Compound	Space group	Case	Method	Remark	Result
monoclinic Ti$_{2}$GeO$_{6}$	C2/c, #15	(001) surface, 10.1 Å slab	r2SCAN meta-GGA	doubtful: it includes the strain energy of another functional's geometry	surface energy per unit area 1.20 J/m²
orthorhombic Sr$_{3}$Pd$_{2}$Al$_{9}$	Immm, #71	Sn-on-Al substitution (4-fold site), 3.7% Sn-doped	DFT (PBEsol)	doubtful: the cells may differ in a second way, such as a distortion that only some of them made, so their differences needn't come from the stated change	density of states within about 0.4 eV of the Fermi energy 0.398 states/eV per atom
h-BaTiO$_{3}$	-	Na-on-Ba substitution (site 1 of 2), site fraction 1/6	HISS	-	calculated gap between the highest occupied and lowest unoccupied levels 2.814 eV; total magnetic moment per cell 1 μB; largest local spin magnetic moment μ$_{spin}$ 0.845 μB
CdHgS2	R-3m	Au substituting for Hg, 1 in 7	r2SCAN meta-GGA	-	unit-cell edge length a 4.070 Å; lattice parameter c 21.82 Å; mean dopant–neighbour distance over the 2 closest atoms 2.270 Å; relative change in volume per atom -1.651 %